Calculated properties

formula  case  theory  remark  result
Al ad-cluster of 6 atoms on Cu(111)  most stable isomer lying flat on the surface  r2SCAN+rVV10  -  closest Al···Al contact within the cluster 2.65 Å; shortest distance to a surface Cu atom 2.38 Å; net atomic charge summed over the cluster, Bader method 3.73 e; ms of the cluster (Hirshfeld, net) 0.0 Bohr magnetons; cluster/support interaction energy with the isolated cluster kept at its adsorbed geometry (positive for attraction) 12.05 eV
Al_4 on single-layer MoS2  most favorable stacked or standing-up configuration  r2SCAN+rVV10  -  closest Al···Al contact within the cluster 2.50 Å; shortest distance to a surface S atom 2.39 Å; net atomic charge summed over the cluster, Bader method 1.47 e; ms of the cluster (Hirshfeld, net) 0.0 Bohr magnetons; cluster/support interaction energy with the isolated cluster kept at its adsorbed geometry (positive for attraction) 1.86 eV
a 2-atom Al cluster on hydroxylated α-Al2O3(0001), with 15.3 bridging OH per nm²  lowest flat-lying form  r2SCAN+rVV10  -  closest Al···Al contact within the cluster 2.70 Å; shortest distance to a surface O atom 2.07 Å; net atomic charge summed over the cluster, Bader method 0.34 e; ms of the cluster (Hirshfeld, net) 1.5 Bohr magnetons; cluster/support interaction energy with the isolated cluster kept at its adsorbed geometry (positive for attraction) 1.54 eV
Al5 cluster adsorbed on clean InP(110)  most stable isomer lying flat on the surface  r2SCAN+rVV10  may include a change of the surface itself; the flat form isn't level  closest Al···Al contact within the cluster 2.55 Å; shortest distance to a surface P atom 2.40 Å; ms of the cluster (Hirshfeld, net) 0.3 Bohr magnetons; cluster/support interaction energy with the isolated cluster kept at its adsorbed geometry (positive for attraction) 8.50 eV
a 6-atom Al cluster on bare MgO(100)  lowest heaped or upright form  r2SCAN+rVV10  -  closest Al···Al contact within the cluster 2.51 Å; shortest distance to a surface O atom 1.97 Å; ms of the cluster (Hirshfeld, net) 0.0 Bohr magnetons; cluster/support interaction energy with the isolated cluster kept at its adsorbed geometry (positive for attraction) 4.78 eV
a 6-atom Al cluster on graphene  lowest flat-lying form  r2SCAN+rVV10  -  closest Al···Al contact within the cluster 2.47 Å; shortest distance to a surface C atom 3.48 Å; ms of the cluster (Hirshfeld, net) 0.0 Bohr magnetons; cluster/support interaction energy with the isolated cluster kept at its adsorbed geometry (positive for attraction) 0.82 eV
Al_5 cluster on TiN(111) with NH at 100% of the next-layer N sites  most favorable stacked or standing-up configuration  r2SCAN+rVV10  an idealized termination  closest Al···Al contact within the cluster 2.48 Å; shortest distance to a surface N atom 1.91 Å; net atomic charge summed over the cluster, Bader method 4.54 e; ms of the cluster (Hirshfeld, net) 0.0 Bohr magnetons; cluster/support interaction energy with the isolated cluster kept at its adsorbed geometry (positive for attraction) 7.92 eV
4-atom Al cluster on bare β-Si3N4(0001)  most stable isomer lying flat on the surface  r2SCAN+rVV10  the surface is metastable, as it has a lower form  closest Al···Al contact within the cluster 2.74 Å; shortest distance to a surface N atom 1.85 Å; net atomic charge summed over the cluster, Bader method 5.12 e; ms of the cluster (Hirshfeld, net) 1.0 Bohr magnetons; cluster/support interaction energy with the isolated cluster kept at its adsorbed geometry (positive for attraction) 13.19 eV
Al_2 on clean Si(100)-p(2×2) with buckled dimers  most stable isomer lying flat on the surface  r2SCAN+rVV10  -  closest Al···Al contact within the cluster 2.67 Å; shortest distance to a surface Si atom 2.45 Å; net atomic charge summed over the cluster, Bader method 2.23 e; ms of the cluster (Hirshfeld, net) 0.0 Bohr magnetons; cluster/support interaction energy with the isolated cluster kept at its adsorbed geometry (positive for attraction) 6.23 eV
Al5 cluster adsorbed on clean ZrN(100)  most stable isomer lying flat on the surface  r2SCAN+rVV10  -  closest Al···Al contact within the cluster 3.02 Å; shortest distance to a surface N atom 1.99 Å; net atomic charge summed over the cluster, Bader method 0.96 e; ms of the cluster (Hirshfeld, net) 0.0 Bohr magnetons; cluster/support interaction energy with the isolated cluster kept at its adsorbed geometry (positive for attraction) 12.15 eV
1T-PtSe2-monolayer-supported Al5 cluster  most favorable stacked or standing-up configuration  r2SCAN+rVV10  -  closest Al···Al contact within the cluster 2.62 Å; shortest distance to a surface Se atom 2.46 Å; net atomic charge summed over the cluster, Bader method 4.13 e; ms of the cluster (Hirshfeld, net) 0.0 Bohr magnetons; cluster/support interaction energy with the isolated cluster kept at its adsorbed geometry (positive for attraction) 4.88 eV